First-principles data

orthorhombic germanium monosulfide; r2SCAN+D4; mass density: 4.09 g/cm3; decomposition energy ΔEd (compound minus competing phases): 16 meV atom⁻¹ [experimental value: density 4.2 g/cm³ (orthorhombic, B16 type)]
Ti3MoGa2 (Cmmm); r2SCAN; mass density: 6.72 g/cm3; decomposition energy ΔEd (compound minus competing phases): -28 meV atom⁻¹; E_coh per atom: 4.70 eV atom⁻¹; density of states at the Fermi energy: 0.29 per eV per atom
Ba3IrAu (P21/m); r2SCAN; mass density: 7.20 g/cm3; decomposition energy ΔEd (compound minus competing phases): 52 meV atom⁻¹; E_coh per atom: 3.75 eV atom⁻¹; density of states at the Fermi energy: 0.80 per eV per atom
TiPd5Si (P4/mmm); r2SCAN; mass density: 9.66 g/cm3; decomposition energy ΔEd (compound minus competing phases): -25 meV atom⁻¹; E_coh per atom: 4.96 eV atom⁻¹; density of states at the Fermi energy: 0.28 per eV per atom
RbCeTe2 (R-3m); r2SCAN+rVV10; mass density: 5.02 g/cm3; decomposition energy ΔEd (compound minus competing phases): -128 meV atom⁻¹; E_coh per atom: 4.21 eV atom⁻¹
rhombohedral Ni16P32S (R3, #146), spin polarization neglected; r2SCAN; mass density: 4.89 g/cm3; E_coh per atom: 4.15 eV atom⁻¹; density of states at the Fermi energy: 0.242 per eV per atom
orthorhombic Fe3GaSi2 (P212121, #19); r2SCAN; mass density: 6.98 g/cm3; decomposition energy ΔEd (compound minus competing phases): 69 meV atom⁻¹; E_coh per atom: 4.52 eV atom⁻¹; density of states at the Fermi energy: 0.47 per eV per atom
LaAgTiO4 (P4/nmm); r2SCAN+rVV10; mass density: 6.45 g/cm3; decomposition energy ΔEd (compound minus competing phases): 85 meV atom⁻¹; E_coh per atom: 6.23 eV atom⁻¹